Compound	Symmetry	Method	G [GPa]	Modulus of elasticity [GPa]
orthorhombic CdEuCs2Sb2	Pmc21, orthorhombic	r2SCAN+rVV10	15.5	38